First-principles data

Within r²SCAN, AuHfN (R3̄m, No. 166) is found to have a 5d-projected electron count per Au site in the occupied bands of 9.7, an occupied Au 5d band centre relative to E_F of -3.91 eV, a 5d-projected electron count per Hf site in the occupied bands of 2.2, an occupied Hf 5d band centre relative to E_F of -4.11 eV, a 2p-projected electron count per N site in the occupied bands of 4.1 and an occupied N 2p band centre relative to E_F of -3.98 eV. Within r²SCAN, Au₄Ge₂Sc₃Si₂ (Immm, No. 71) is found to have a reflectance (λ = 450 nm) of 51 %, a reflectance (λ = 550 nm) of 53 %, a reflectance (λ = 633 nm) of 51 % and a reflectance (λ = 650 nm) of 51 %. Within r2SCAN+rVV10, Fr2NaYbI6 (Fm-3m) is found to have a d_NN(Yb–I) of 2.98 Å, a d_NN(Na–I) of 3.06 Å and a d_NN(Fr–I) of 4.27 Å. Within r2SCAN+U, DyH₃NiO₇S (Pnma, No. 62) is found to have a C44 of 34.1 GPa, a C55 of 46.2 GPa and a C66 of 49.2 GPa. Within r2SCAN+U, CuF₉Pd₃ (Cc, No. 9) is found to have a formation energy from the elements of -1.4 eV/atom. AuBaGe₂Zn (I4̄m2, No. 119) was studied in r²SCAN, where its reflectance (λ = 450 nm) equals 53 %, its reflectance (λ = 550 nm) equals 50 %, its reflectance (λ = 633 nm) equals 47 % and its reflectance (λ = 650 nm) equals 47 %. Within r²SCAN, Sr4F9 (I4/mmm) is found to have an electron effective mass for density of states calculations of 6.5 m₀, an effective conduction band density of states (300 K) of 4.2e+20 cm^-3, an effective mass of a hole (m*_h) of 3.7 m₀, a hole density-of-states effective mass of 5.4 m₀, an effective DOS N_v (T = 300 K) of 3.1e+20 cm^-3 and a ΔE to next VB (same spin) of 0.03 eV. BaLaO₄Rh (I4mm, No. 107) was studied in HSE06, where its calculated band-gap energy equals 1.6 eV. Within r²SCAN, FePt₃Rh₁₂ (P4/mmm, No. 123) is found to have a d_NN(Fe–Rh) of 2.66 Å, a shortest Rh–Rh bond length of 2.66 Å and a d_NN(Rh–Pt) of 2.70 Å. RbKAgAs (Ama2) was studied in r2SCAN+rVV10, where its mean Rb Bader volume equals 28.6 Å3, its mean K Bader volume equals 23.5 Å3, its mean Ag Bader volume equals 30.4 Å3 and its mean As Bader volume equals 39.9 Å3. As₆Sn₂Sr₅ (Pbam, No. 55) was studied in r2SCAN+rVV10 shifted to the HSE06 gap, where its static refractive index n(0) equals 3.20, its optical permittivity ε_opt equals 10.3, its refractive index n (λ = 589 nm) equals 3.60, its zero-frequency electronic birefringence Δn(0) equals 0.147, its birefringence (λ = 589 nm) equals 0.143 and its optical absorption edge at 1 μm⁻¹ (direct transitions only) equals 0.91 eV. Au₂BiGe (R3m, No. 160) was studied in r²SCAN, where its Drude plasma frequency equals 6.95 eV, its √⟨v_F²⟩ equals 9.62 ×10⁵ m/s, its ρ·λ equals 10.2 ×10⁻¹⁶ Ω m², its smallest principal plasma frequency equals 6.86 eV, its maximum plasma frequency equals 7.14 eV and its best-axis ρλ equals 9.55 ×10⁻¹⁶ Ω m². Within r²SCAN, GeRh₂SiY (P4/nmm, No. 129) (remark: metallic, and in good metals electrons carry most of the heat) is found to have a ratio of bulk modulus to shear modulus of 2.90, a longitudinal speed of sound of 5.51 km s⁻¹, a shear wave velocity of 2.68 km s⁻¹, a Debye-averaged speed of sound of 3.01 km s⁻¹, a θ_Debye of 349 K and a κ_min of 0.92 W/(m·K). F₆Pb₂Zn (P4₂/ncm, No. 138) was studied in r²SCAN, where its volume equals 14 Å³ per atom. Within HSE06, AlCoCrRu (F4̄3m, No. 216) is found to have a calculated E_g^dir of 0.50 eV. Nd₂(C₂O₄)₃·6H₂O (P1̄, No. 2) was studied in r2SCAN+rVV10 (remark: 4f levels left out), where its energy above the hull (EAH) equals 30 meV/atom and its volumetric mass density equals 2.88 g cm⁻³.